- orthorhombic Ag3Pt5 in Amm2, No. 38, lattice parameters set to Ag3Au5 values: EAM (force field) (remark: without LO-TO splitting) top zone-centre optical mode 165 1/cm
- orthorhombic ScInN2 in Pmmn, No. 59: r²SCAN (remark: without LO-TO splitting) top zone-centre optical mode 584 1/cm
- tetragonal SrLa2S2F4 in I4/mmm, No. 139, (001) in-plane biaxial strain of +1%: r²SCAN (remark: without LO-TO splitting) top zone-centre optical mode 376 1/cm
- monoclinic Cs2LaBiS4 in P2/m, No. 10, lattice parameters set to Rb2LaBiS4 values: GGA-PBEsol (remark: without LO-TO splitting) top zone-centre optical mode 265 1/cm
- MgZnSn2As4 in I-4, -1% biaxial strain in the (100) plane: GGA-PBEsol (remark: without LO-TO splitting) top zone-centre optical mode 305 1/cm
- monoclinic MoAs2 in C2/m, No. 12, [001] axis strained uniaxially by +4.5%: GGA-PBEsol (remark: without LO-TO splitting) top zone-centre optical mode 307 1/cm
- rhombohedral Cd5Se3Te2 in R3m, No. 160, [0001] axis strained uniaxially by +0.75%: bond-order (force field) (remark: without LO-TO splitting) top zone-centre optical mode 216 1/cm
- monoclinic Y2Se3 in C2/m, No. 12, (001) in-plane biaxial strain of +3%: PET-OMat-S (machine-learned potential) (remark: without LO-TO splitting) top zone-centre optical mode 205 1/cm
- hexagonal NiSn in P63/mmc, No. 194: HSE06 (remark: without LO-TO splitting) top zone-centre optical mode 264 1/cm
- Be2Cd2HgTe5 in R3m: GGA-PBEsol (remark: without LO-TO splitting) top zone-centre optical mode 480 1/cm
- tetragonal B4NAs2Sb in I-42m, No. 121, P = 0.5 GPa: PET-OMAD-S+D3(BJ) (machine-learned potential) (remark: without LO-TO splitting) top zone-centre optical mode 887 1/cm
- tetragonal BaRu2Sb2 in I4/mmm, No. 139: HSE06 (remark: without LO-TO splitting) top zone-centre optical mode 250 1/cm